Relaxed structures from a DFT study of an O vacancy near the interface of amorphous Y2O3 on amorphous SiO2

They can include metastable forms and reference structures, such as a clean host or a free molecule. Learned potentials proposed many of the starting structures, and made any amorphous part.

A periodic cell (O259Si70Y80, charge +2), relaxed in HSE06:
409
Lattice="11 11 0 -11 11 0 0 0 24.2653" pbc="T T T"
Y -9.807 11.933 0.012
Si 1.235 5.88 0.135
Si 1.243 16.872 0.165
Y -1.973 6.671 0.407
O -0.616 13.24 0.447
O -0.622 2.259 0.543
O -0.23 5.283 0.501
Y -3.759 9.619 0.472
Y 7.294 9.593 0.52
O -0.225 16.241 0.486
Y -1.955 17.633 0.461
Si -6.75 11.875 0.626
Si 4.259 11.857 0.644
O 1.293 7.423 0.668
O -4.082 7.523 0.671
O 6.963 7.492 0.738
O 1.279 18.399 0.725
O -2.307 11.224 0.94
O 2.391 5.155 1.01
O 8.695 11.231 1.009
O -5.335 11.277 1.055
O 2.362 16.114 1.052
Y 5.117 6.613 1.168
Y -5.901 6.65 1.171
O 5.617 11.185 1.156
O 5.505 15.543 1.226
O -5.486 15.515 1.257
O -1.892 8.56 1.415
O -1.842 19.519 1.464
O -7.192 8.339 1.728
O 3.853 8.339 1.668
O -7.738 12.568 1.743
O 3.264 12.592 1.722
O 7.921 14.046 1.687
O 0.773 11.096 1.846
O -3.042 14.021 1.764
O -10.234 11.076 1.925
Y -7.274 14.72 2.097
Y 3.746 14.733 2.111
Y -0.92 14.815 2.061
Y -0.952 3.952 2.247
O -2.395 5.809 2.321
O -2.34 16.694 2.396
O -4.204 9.63 2.614
Y 7.141 12.084 2.647
O 6.905 9.613 2.673
Y -0.858 9.964 2.697
Y -3.891 12.041 2.669
Y 2.07 7.081 2.782
Y -0.865 20.963 2.781
Y 2.07 18.089 2.858
Y 7.649 7.647 3.132
Y -3.39 7.706 3.115
O -5.477 13.656 3.142
O 5.533 13.654 3.11
Y -4.087 4.399 3.203
O -5.132 6.405 3.305
O 5.91 6.37 3.302
Y -4.078 15.346 3.318
Y 1.822 12.1 3.42
Y -9.158 12.078 3.483
O 0.442 2.856 3.554
O 3.28 5.216 3.621
Y 4.788 9.468 3.561
O 0.338 13.84 3.557
O 0.498 5.755 3.746
O 0.745 8.633 3.703
Y -6.186 9.421 3.723
O 3.283 16.189 3.678
O -2.106 11.473 3.828
O 0.728 19.647 3.77
O 0.532 16.793 3.879
O 8.873 11.504 3.96
O -2.235 3.797 4.345
O 3.371 7.976 4.406
O -1.961 8.74 4.38
O 3.306 10.794 4.364
O -1.981 19.71 4.436
O -7.636 7.924 4.523
O -7.679 10.777 4.468
O 6.046 11.357 4.47
O -4.882 11.381 4.554
Y -0.568 7.213 4.912
O -8.101 13.571 4.888
O 2.882 13.551 4.863
O -2.59 14.476 4.883
Y 1.634 4.376 5.003
Y 1.63 15.364 5.048
Y -0.554 18.224 5.038
Y -1.049 2.062 5.104
Y 4.527 6.224 5.114
Y -1.059 12.895 5.129
Y 5.011 13.128 5.144
O 0.692 11.357 5.222
Y -5.993 13.151 5.189
Y 4.563 17.166 5.188
O -4.701 8.358 5.259
O 6.2 8.37 5.261
Y 7.583 10.175 5.312
O -10.352 11.393 5.308
Y 1.987 9.407 5.378
Y -3.299 10.225 5.406
O 5.962 15.244 5.403
Y -9.046 9.388 5.461
O -5.173 15.359 5.476
O 2.791 5.694 6.445
O -1.852 6.256 6.356
O 0.466 3.077 6.548
Y -3.081 4.459 6.5
O -1.865 17.259 6.46
O 0.503 8.081 6.625
O 0.395 13.99 6.576
O 2.929 16.438 6.554
O -1.984 11.513 6.721
Y 2.041 12.498 6.734
O 8.366 13.243 6.668
Y -3.275 15.623 6.707
O 0.669 18.935 6.684
Y -8.94 12.484 6.783
O -6.774 12.513 7.187
O 4.241 12.47 7.202
O 3.947 8.45 7.427
O 6.831 10.404 7.395
Y -4.627 8.019 7.48
O -6.866 8.22 7.46
Y 6.126 8.197 7.492
O -8.876 10.419 7.543
O -4.591 10.469 7.462
O 1.931 10.476 7.505
Y -0.329 10.056 7.846
O -4.373 5.87 7.946
Y 2.174 7.184 7.913
Y 2.322 18.027 7.997
O -4.348 17.121 8.095
Y -1.141 6.785 8.322
O -2.33 8.833 8.27
Y -3.363 11.992 8.327
Y -6.705 10.296 8.367
Y 7.703 12.174 8.378
Y -1.064 17.771 8.434
Y 0.058 20.968 8.379
Y 3.963 10.438 8.543
O -4.345 14.065 8.511
O -1.952 19.915 8.518
Y -0.163 3.305 8.615
O -1.961 4.561 8.603
O 0.755 5.514 8.698
Y -0.05 14.289 8.687
O -1.934 15.5 8.654
Y -6.63 13.891 8.81
Y 4.32 13.956 8.769
O 0.838 16.338 8.79
O -1.075 1.185 8.966
O 2.131 2.223 8.976
O 2.13 13.296 8.954
O 0.323 8.482 9.204
O -0.884 12.046 9.194
O 0.611 19.119 9.237
O 6.512 13.918 9.309
O -5.101 8.724 9.567
O 5.643 8.981 9.6
Y -3.778 4.968 9.811
Y -3.766 15.939 9.836
O -6.29 12.148 9.951
O 4.589 12.179 9.955
O 2.692 7.227 10.248
O -2.405 6.889 10.288
Y -3.193 9.052 10.334
Y 7.774 9.115 10.286
O 2.768 17.992 10.312
O 3.578 4.373 10.431
O -7.747 9.774 10.375
O 2.634 10.235 10.398
O -10.294 10.641 10.401
O -2.455 17.869 10.383
O -3.325 11.267 10.45
O 7.744 11.272 10.48
Y 1.59 5.332 10.628
O 3.567 15.011 10.709
Y -8.476 11.837 10.809
Y 1.626 16.242 10.756
O 0.145 3.587 10.874
O -5.567 5.946 11.025
Y 2.668 12.264 11.015
O 0.131 14.454 11
O 5.536 6.091 11.072
Y -6.446 8.056 11.136
Y 1.254 8.688 11.087
Y 9.888 11.741 11.113
Y 1.336 19.635 11.146
Y 4.609 8.052 11.24
Y -1.317 11.915 11.231
O -0.035 6.616 11.503
Y 6.217 12.643 11.473
O -0.055 17.506 11.499
Si 4.661 4.817 11.56
O -0.98 9.706 11.619
Y -4.928 12.417 11.626
O -5.268 14.605 11.551
O -1.305 20.466 11.626
Si -1.619 6.486 11.656
Si 4.645 15.724 11.747
Si -1.635 17.416 11.715
O -2.289 5.026 11.933
O -2.292 15.916 11.901
O -2.845 13.351 12.049
O 8.345 13.391 12.013
O 5.734 14.641 12.144
O 0.835 1.57 12.292
Si 0.476 3.118 12.394
O 6.426 9.056 12.417
O -4.604 9.162 12.354
O 0.752 12.439 12.368
Si 0.409 14.007 12.536
O -6.925 11.986 12.64
O 4.22 12.079 12.626
O 1.681 4.139 12.842
O -2.124 7.597 12.756
O -7.917 8.404 12.825
O 3.081 8.498 12.783
Si -2.269 3.673 12.89
O 3.815 5.367 12.9
Si -2.381 14.627 12.908
O 3.652 16.398 12.931
Si -1.384 9.017 13.043
O -2.06 18.342 12.991
O 1.602 14.985 13.056
Si -1.457 19.853 13.106
O -0.747 3.449 13.39
O -0.896 14.265 13.453
O -2.464 10.025 13.708
O 0.057 19.715 13.711
Si 2.457 5.211 13.8
O 0.019 8.713 13.774
Si 6.91 9.724 13.812
Si -4.105 9.773 13.759
O 8.549 9.847 13.893
O -4.799 11.299 13.873
O 6.299 11.274 13.878
Si 2.367 16.181 13.892
O 1.461 6.498 13.966
O 1.321 17.426 13.988
Si -6.466 11.497 14.093
Si 4.664 11.551 14.066
O -3.341 15.021 14.111
O -3.164 4.016 14.163
Si 3.46 8.693 14.333
Si -7.52 8.599 14.36
O 4.109 10.132 14.543
O -6.913 10.061 14.604
Si 0.89 7.785 14.806
Si 0.851 18.771 14.795
O -6.462 7.488 14.903
O 4.447 7.519 14.893
O -4.325 8.898 15.096
O -4.102 6.289 15.186
O 6.574 8.899 15.163
O -6.896 12.542 15.232
O 4.203 12.577 15.215
O -4.223 17.275 15.171
O 2.7 4.715 15.297
O 2.139 8.663 15.264
O 2.163 19.53 15.294
O 2.685 15.797 15.407
Si -3.623 4.784 15.493
Si -3.703 15.792 15.481
Si -5.019 7.531 15.648
Si 5.885 7.526 15.659
O 0.103 4.211 15.921
O 0.105 15.211 15.964
O 0.013 7.477 16.105
O -4.907 14.954 16.127
O 6.127 14.973 16.093
O -0.056 18.557 16.095
Si 1.651 4.159 16.405
O -2.399 15.806 16.443
O 1.988 2.603 16.531
O -2.38 4.784 16.537
O 2.01 13.574 16.451
Si 1.65 15.131 16.464
Si -7.653 12.768 16.649
Si 3.394 12.776 16.602
O -1.592 2.271 16.831
O -1.624 13.305 16.836
Si -1.134 3.818 16.901
Si -1.174 14.852 16.898
O 5.761 7.447 17.285
O -5.168 7.494 17.273
O -8.149 11.411 17.349
O 2.904 11.411 17.291
O -4.114 12.693 17.318
O 6.891 12.714 17.308
Si -5.072 14.016 17.418
Si 5.936 14.043 17.387
O -6.621 13.629 17.537
O 4.382 13.666 17.511
Si -0.401 7.877 17.623
O -1.885 8.502 17.582
Si -0.41 18.911 17.636
O -1.908 19.491 17.643
O 1.742 5.016 17.779
Si -2.593 12.556 17.901
Si 8.409 12.56 17.895
O 1.723 15.892 17.888
O -6.813 9.332 17.959
O 4.172 9.312 17.974
O -4.183 9.713 18.084
O 6.792 9.675 18.101
O -2.034 11.066 18.101
O 8.924 11.063 18.148
O -0.584 4.024 18.418
Si -5.401 8.69 18.355
Si 5.576 8.65 18.366
O 0.566 8.919 18.392
O -0.697 15.078 18.437
O 0.543 19.954 18.427
O -0.37 6.542 18.491
Si -2.633 9.624 18.467
Si 8.335 9.616 18.512
O -0.315 17.562 18.474
Si -7.546 10.614 18.603
Si 3.462 10.626 18.572
O -4.6 14.852 18.719
O 6.386 14.877 18.698
Si 0.458 5.196 18.785
Si 0.414 16.18 18.828
O -6.481 11.601 19.3
O 4.522 11.614 19.271
O 8.415 13.326 19.324
O -2.599 13.275 19.353
O -8.587 10.112 19.722
O 2.395 10.153 19.678
Si 1.121 9.195 19.895
Si 7.201 14.202 19.927
Si 1.109 20.19 19.934
O 5.607 8.395 19.967
O -5.395 8.451 19.962
O -2.494 9.228 20.038
Si -3.792 14.181 19.959
O 8.476 9.219 20.087
O 0.934 5.22 20.309
O 0.85 16.215 20.365
O 1.409 7.807 20.694
Si -5.983 12.112 20.742
Si 5.048 12.096 20.711
O -4.833 13.239 20.739
O 6.185 13.231 20.704
O 1.399 18.79 20.712
O 0.058 10.036 20.785
O 0.06 21.029 20.845
O -3.247 4.346 20.892
O -3.207 15.33 20.903
O 3.321 6.042 21.025
O 3.278 16.976 21.049
Si 1.739 6.294 21.213
Si 1.705 17.275 21.243
O -2.627 6.866 21.294
O 5.717 10.788 21.346
Si -2.68 8.469 21.433
Si -5.513 9.193 21.43
Si 5.488 9.181 21.41
O -5.339 10.809 21.413
O -2.59 17.856 21.38
Si 8.306 8.463 21.485
O 3.809 12.737 21.514
O -7.234 12.77 21.509
O 5.904 6.034 21.621
O -5.134 6.07 21.622
Si -3.584 5.642 21.782
Si -3.552 16.61 21.818
Si 4.405 5.768 22.192
O 4.186 8.846 22.186
O 6.906 8.825 22.244
O -4.059 8.866 22.21
Si 4.384 16.748 22.21
O -6.772 8.802 22.252
Si -0.297 9.993 22.366
Si -0.31 21.012 22.427
O -1.522 8.887 22.517
O 4.467 15.134 22.532
O -6.597 15.162 22.52
O -1.562 19.932 22.577
O 1.342 6.056 22.755
Si 3.7 13.719 22.796
Si -7.36 13.751 22.793
O 1.32 17.069 22.79
O -0.821 11.42 22.961
O 10.188 11.443 23.034
O 1.014 9.763 23.226
O -3.244 5.272 23.312
O -2.99 12.897 23.299
O 8.003 12.867 23.338
O 0.992 20.755 23.293
O 2.207 2.698 23.422
O 2.258 13.69 23.408
O -3.245 16.226 23.355
O 4.091 6.607 23.51
O 4.028 17.561 23.534
Y -8.139 8.707 23.936
Y 2.883 8.703 23.893
O 4.783 13.116 23.937
O -6.276 13.17 23.938
O -7.725 10.883 24.121
O 3.284 10.878 24.119
Si -1.761 12.285 24.081
Y 6.795 14.415 24.104
Y 1.218 11.912 24.192
Si 9.241 12.32 24.157
Y -4.219 14.377 24.159

A periodic cell (O259Si70Y80, charge +1, net moment 1 μB), relaxed in HSE06:
409
Lattice="11 11 0 -11 11 0 0 0 24.2653" pbc="T T T"
Y 1.206 11.939 0.011
Si 1.237 5.887 0.169
Si 1.235 16.884 0.16
Y -1.946 6.681 0.415
Y -1.948 17.672 0.428
O -0.607 2.273 0.53
O -0.224 5.278 0.528
Y -3.7 9.635 0.508
Y 7.299 9.626 0.483
O -0.602 13.274 0.547
O -0.224 16.275 0.53
Si -6.731 11.871 0.642
Si 4.259 11.873 0.633
O 1.291 7.425 0.709
O -4.044 7.544 0.674
O 6.957 7.532 0.67
O 1.293 18.423 0.696
O 2.386 5.16 1.05
O -2.284 11.255 1.043
O 8.707 11.255 1.004
O 2.386 16.157 1.039
Y -5.869 6.658 1.148
O -5.344 11.233 1.109
O 5.648 11.236 1.094
Y 5.132 6.656 1.156
O -5.479 15.552 1.226
O 5.517 15.552 1.213
O -1.85 19.562 1.446
O -1.848 8.561 1.464
O -7.162 8.352 1.701
O 3.844 8.354 1.692
O -7.721 12.577 1.747
O 3.262 12.578 1.734
O 7.929 14.043 1.679
O -3.054 14.052 1.706
O -10.225 11.083 1.901
O 0.77 11.08 1.917
Y -7.251 14.731 2.087
Y 3.751 14.729 2.079
Y -0.959 3.929 2.245
O -2.385 5.795 2.31
Y -0.937 14.944 2.273
O -2.371 16.807 2.345
O 6.875 9.642 2.625
Y 7.135 12.077 2.645
O -4.128 9.637 2.662
Y -3.86 12.076 2.669
Y 2.086 7.068 2.822
Y -0.855 9.973 2.794
Y 2.084 18.063 2.813
Y -0.861 20.977 2.769
Y -3.349 7.69 3.132
Y 7.647 7.708 3.137
O -5.446 13.666 3.105
O 5.541 13.662 3.104
Y -4.079 4.402 3.201
Y -4.069 15.41 3.216
O -5.112 6.422 3.277
O 5.893 6.426 3.289
Y -9.149 12.076 3.461
Y 1.848 12.08 3.472
O 0.454 2.854 3.555
Y -6.213 9.424 3.626
Y 4.813 9.434 3.602
O 0.438 13.838 3.582
O 3.313 16.184 3.648
O 3.315 5.18 3.659
O 0.758 8.634 3.748
O 0.736 19.62 3.719
O 0.538 5.775 3.832
O 0.523 16.74 3.789
O -2.13 11.494 3.993
O 8.877 11.506 3.951
O -2.221 3.784 4.343
O -7.702 10.743 4.421
O 3.324 10.754 4.391
O -2.229 14.78 4.398
O -1.961 19.752 4.44
O -7.626 7.921 4.469
O 3.401 7.92 4.452
O -1.962 8.723 4.456
O -4.945 11.363 4.501
O 6.061 11.358 4.479
O -8.065 13.535 4.877
O 2.928 13.536 4.89
Y 1.663 4.341 5.028
Y -0.521 7.226 5.009
Y 1.676 15.349 5.023
Y -0.547 18.201 4.961
Y -1.038 2.045 5.103
Y -1.043 13.038 5.141
Y 4.576 6.183 5.162
O -4.706 8.346 5.245
O 6.299 8.393 5.229
Y -5.942 13.185 5.161
Y 5.057 13.162 5.168
Y 4.575 17.186 5.157
O -10.34 11.366 5.29
O 0.668 11.364 5.309
Y -9.051 9.358 5.421
Y 2.029 9.365 5.418
Y -3.422 10.189 5.368
Y 7.596 10.229 5.373
O -4.992 15.291 5.395
O 6.005 15.289 5.389
O -1.75 6.168 6.421
O -1.828 17.262 6.406
O 0.491 2.999 6.549
Y -3.052 4.425 6.523
O 2.934 5.473 6.515
Y -3.045 15.474 6.538
O 2.945 16.474 6.512
O 8.308 13.155 6.616
O 0.473 14.046 6.554
O 0.684 18.878 6.624
O 0.696 7.988 6.67
Y -8.88 12.44 6.737
O -2.647 13.16 6.739
Y 2.088 12.453 6.766
O -6.66 12.533 7.184
O 4.291 12.504 7.177
O -6.832 8.19 7.42
O 4.138 8.2 7.386
O -4.433 10.42 7.411
O 6.628 10.443 7.433
Y -4.649 7.971 7.481
Y 6.321 8.019 7.458
O -8.845 10.382 7.513
O 2.18 10.385 7.515
O -4.331 16.917 7.937
O -4.288 5.868 7.97
Y 2.334 6.998 7.985
Y 2.331 18.035 7.971
Y 0.082 9.781 8.195
O -2.042 8.813 8.339
Y -1.074 6.63 8.421
Y -6.693 10.267 8.395
Y 4.322 10.311 8.4
Y -3.62 12.21 8.354
Y 7.664 12.175 8.4
Y -1.046 17.801 8.372
O -2.011 19.92 8.407
Y 0.055 21.018 8.367
Y -0.087 3.221 8.646
O -1.938 4.458 8.649
Y -0.041 14.417 8.623
O -1.92 15.559 8.617
O 0.834 5.311 8.746
Y 4.286 13.889 8.834
O 0.859 16.381 8.756
O 2.113 2.159 8.94
O 2.091 13.231 8.928
Y -6.753 13.907 8.856
O -1.096 1.123 8.951
O 0.557 8.054 9.224
O 0.591 19.152 9.195
O 6.496 13.891 9.303
O -4.544 13.995 9.292
O -5.11 8.767 9.522
O 5.827 8.768 9.521
Y -3.764 16.003 9.81
Y -3.762 4.917 9.855
O -6.337 12.082 9.909
O 4.563 12.08 9.914
O 0.564 10.717 10.207
O 2.753 7.011 10.291
Y -3.134 9.091 10.257
Y 7.806 9.098 10.305
O -7.751 9.752 10.346
O -2.401 17.893 10.344
O 2.782 18.027 10.289
O -2.412 6.867 10.368
O 3.153 9.756 10.35
O -10.285 10.655 10.381
O -3.149 11.297 10.355
O 7.721 11.256 10.477
O 3.584 4.16 10.629
O 3.622 15.177 10.601
Y 1.607 5.23 10.733
Y 1.665 16.259 10.747
Y 2.502 11.825 10.795
O 0.17 3.407 10.94
Y -8.438 11.804 10.855
O 0.198 14.444 10.919
O -5.483 6.001 11.067
O 5.494 5.978 11.069
Y -6.407 8.08 11.149
Y 1.304 8.641 11.105
Y 9.886 11.745 11.122
Y 1.337 19.633 11.117
Y 4.549 8.06 11.152
Y -1.113 11.701 11.233
O -0.042 6.519 11.529
Y -4.854 12.591 11.529
Y 6.135 12.573 11.493
O -0.025 17.525 11.496
O -1.268 20.48 11.625
Si 4.647 4.758 11.733
Si -1.625 6.404 11.722
O -1.228 9.462 11.655
Si 4.674 15.774 11.716
Si -1.608 17.413 11.689
O -2.268 4.907 11.895
O -2.263 15.912 11.853
O -2.711 13.298 12.079
O 8.284 13.307 12.054
O -5.344 14.589 12.122
O 5.707 14.619 12.076
O 0.867 1.457 12.41
O -4.548 9.124 12.351
O 6.408 9.052 12.371
O 0.816 12.462 12.384
Si 0.482 3 12.489
O 4.092 11.965 12.547
Si 0.482 14.026 12.466
O -6.86 11.95 12.566
O -7.921 8.425 12.808
O 3.025 8.408 12.805
Si -2.293 3.593 12.901
O 3.696 5.44 12.941
Si -2.292 14.618 12.883
O 3.706 16.436 12.925
O -2.071 18.35 12.947
O 1.635 4.068 12.958
O -2.093 7.354 12.973
O 1.656 15.057 12.956
Si -1.47 8.848 13.132
Si -1.472 19.859 13.098
O -0.787 3.321 13.432
O -0.782 14.359 13.41
O 0.019 19.714 13.738
O 0.006 8.705 13.787
Si -4.111 9.749 13.775
Si 6.865 9.723 13.768
O 6.21 11.263 13.817
Si 2.389 5.201 13.869
O -2.468 9.894 13.852
O 8.507 9.857 13.851
O -4.761 11.288 13.863
Si 2.402 16.206 13.861
O 1.349 6.447 14.029
Si -6.422 11.5 14.031
Si 4.554 11.494 13.997
O 1.366 17.458 13.997
O -3.186 15.061 14.125
O -3.186 4.023 14.151
Si -7.541 8.629 14.349
Si 3.432 8.622 14.341
O 4.069 10.071 14.532
O -6.893 10.073 14.564
Si 0.845 7.772 14.837
Si 0.85 18.788 14.799
O -6.539 7.481 14.932
O 4.442 7.478 14.916
O -4.416 8.89 15.112
O 6.55 8.9 15.128
O 4.097 12.532 15.146
O -4.177 6.276 15.186
O -6.918 12.546 15.153
O -4.194 17.282 15.188
O 2.127 8.598 15.298
O 2.133 19.607 15.276
O 2.682 4.744 15.372
O 2.685 15.761 15.368
Si -3.655 4.785 15.479
Si -3.658 15.796 15.468
Si -5.086 7.519 15.656
Si 5.889 7.522 15.655
O 0.085 4.226 15.966
O 0.088 15.233 15.957
O -0.038 7.51 16.145
O -4.876 14.931 16.059
O 6.113 14.943 16.074
O -0.039 18.534 16.106
Si 1.637 15.135 16.436
O 1.967 2.58 16.505
Si 1.633 4.142 16.451
O -2.412 4.807 16.528
O 1.965 13.571 16.453
O -2.41 15.814 16.51
Si -7.658 12.758 16.576
Si 3.341 12.75 16.557
O -1.623 2.299 16.843
O -1.621 13.305 16.831
Si -1.173 3.846 16.92
Si -1.172 14.854 16.907
O -5.202 7.482 17.287
O 5.766 7.472 17.285
O -8.13 11.396 17.289
O 2.859 11.401 17.289
O -4.12 12.686 17.295
O 6.871 12.688 17.296
O 4.358 13.628 17.447
Si -5.077 14.013 17.356
Si 5.91 14.012 17.361
O -6.626 13.627 17.457
O -1.92 8.493 17.644
Si -0.418 18.899 17.635
O -1.915 19.489 17.628
Si -0.428 7.892 17.666
O 1.719 4.951 17.855
Si -2.602 12.564 17.887
Si 8.387 12.559 17.892
O 1.731 15.919 17.852
O -6.824 9.333 17.983
O 4.168 9.34 17.985
O -4.204 9.716 18.105
O 6.791 9.698 18.097
O -2.052 11.075 18.118
O 8.934 11.069 18.122
Si -5.414 8.681 18.365
Si 5.573 8.675 18.363
O 0.523 8.945 18.444
O -0.662 15.057 18.44
O 0.527 19.95 18.423
O -0.656 4.051 18.452
O -0.36 6.555 18.527
Si -2.658 9.639 18.501
Si 8.338 9.627 18.491
O -0.332 17.554 18.481
Si -7.56 10.634 18.578
Si 3.434 10.642 18.578
O 6.339 14.846 18.68
O -4.64 14.856 18.668
Si 0.423 5.187 18.829
Si 0.43 16.182 18.812
O -6.523 11.648 19.28
O 4.474 11.657 19.276
O -2.622 13.308 19.328
O 8.365 13.303 19.332
O -8.615 10.146 19.692
O 2.383 10.155 19.697
Si 1.102 9.209 19.938
Si -3.826 14.21 19.914
Si 7.162 14.206 19.922
Si 1.098 20.207 19.922
O -5.39 8.43 19.97
O 5.6 8.423 19.967
O -2.512 9.273 20.082
O 8.486 9.251 20.069
O 0.879 16.223 20.346
O 0.886 5.221 20.359
O 1.398 7.813 20.725
Si -5.992 12.128 20.718
Si 4.999 12.128 20.72
O -4.852 13.265 20.715
O 6.143 13.263 20.733
O 1.381 18.812 20.715
O 0.054 21.055 20.831
O -3.264 4.372 20.854
O 0.057 10.051 20.851
O -3.256 15.371 20.854
O 3.291 6.019 21.046
O 3.282 17.029 21.039
Si 1.714 6.295 21.244
Si 1.703 17.296 21.235
O -2.628 6.896 21.32
O 5.662 10.814 21.349
O -2.617 17.889 21.336
Si -5.523 9.208 21.417
Si 5.473 9.202 21.414
O -5.326 10.819 21.352
Si -2.699 8.499 21.468
Si 8.303 8.494 21.464
O -7.227 12.768 21.529
O 3.761 12.767 21.525
O -5.131 6.075 21.627
O 5.879 6.074 21.634
Si -3.579 5.652 21.78
Si -3.571 16.645 21.788
Si 4.389 5.772 22.209
O -6.806 8.846 22.212
O 4.194 8.836 22.215
O -4.089 8.88 22.233
O 6.911 8.878 22.225
Si 4.378 16.777 22.201
Si -0.308 10.02 22.433
Si -0.306 21.027 22.414
O -6.564 15.161 22.534
O 4.417 15.165 22.525
O -1.558 8.931 22.57
O -1.557 19.942 22.56
O 1.324 6.069 22.789
Si -7.325 13.749 22.813
Si 3.658 13.752 22.806
O 1.313 17.061 22.779
O 10.196 11.455 23.027
O -0.811 11.444 23.052
O -3.231 5.266 23.305
O 0.997 9.764 23.291
O 8.02 12.881 23.32
O -3.224 16.252 23.312
O 1.001 20.772 23.272
O -2.986 12.861 23.353
O 2.229 13.714 23.445
O 2.245 2.717 23.453
O 4.05 6.6 23.527
O 4.043 17.606 23.52
Y -8.13 8.721 23.918
Y 2.871 8.717 23.92
O -6.236 13.155 23.949
O 4.751 13.161 23.942
O -7.713 10.894 24.125
O 3.281 10.893 24.116
Y -4.191 14.408 24.127
Y 6.8 14.411 24.102
Si -1.745 12.33 24.18
Si 9.252 12.335 24.151
Y -9.794 11.943 24.262
